Computed values

With LAK on r2SCAN geometries, we obtain for the metal atom (of those within 4 Å) whose 1s level changes most at interstitial H (charge +1) in a-InGaZnO (In:Ga:Zn = 5:1:3) (remark: such values missed their lab check; a learned potential made the glass; some sites aren't minima in HSE06; some sites include a lasting rearrangement of the glass) a mean abs(C_Q) of ⁶⁷Zn for 8 sites with Zn as that atom of 25.6 MHz, a 8-site minimum of the magnitude of C_Q = eQV_zz/h for Zn-67 where the atom in question is Zn of 17.4 MHz, a greatest magnitude of C_Q = e²qQ/h for ⁶⁷Zn among 8 sites where the species is Zn of 47.0 MHz and a SD (1σ) of abs(C_Q) for ⁶⁷Zn over 8 Zn sites of 11.0 MHz.